Computed values

Ir(111) carrying 0.25 ML fcc-site O in a (2×2) overlayer, with 23.6 F atoms per nm² adsorbed, 1.02 nm² cell; rev-vdW-DF2//r²SCAN+rVV10 (remark: a rebuilt layer, which a real surface needn't reach; r2SCAN+rVV10 missed its lab check on level shifts); work function 8.21 eV; change in work function from the unmodified surface 2.36 eV